{"formula": "triclinic C4H10TeS2Br4", "sg": "No. 1", "xc": "r2SCAN+D4", "net spin moment [Bohr magnetons per atom]": 0.00}